DFT results

1. borophosphosilicate glass (BPSG) with 3 B and 2 P atoms per 14 Si atoms (Si28B6P4O75 cell), reaction P=O + NH3 → P(NH2)-OH of one molecule with one P=O bond, at one 1.46 Å bond picked for a low product, with the attacked P bonded to 4 O, and the double bond's O to 1 P, before the molecule comes: r2SCAN+rVV10 (remark: the glass is a bond-switching model) net Bader charge of the phosphorus atom under attack 3.76 e, partial charge on the double bond's oxygen from Bader analysis -1.47 e
2. phosphosilicate glass with one P to eight Si (modelled as Si32P4O74), reaction P=O + HF → P(F)-OH of one molecule with one P=O bond, at one 1.46 Å bond picked for a low transition state, with the attacked P bonded to 4 O, and the double bond's O to 1 P, with the molecule beside it, before it reacts: r2SCAN+rVV10 (remark: the glass is a bond-switching model) net Bader charge of the phosphorus atom under attack 3.78 e, partial charge on the double bond's oxygen from Bader analysis -1.48 e, QTAIM charge of the molecule's F atom -0.81 e, Bader charge of the transferred hydrogen 0.76 e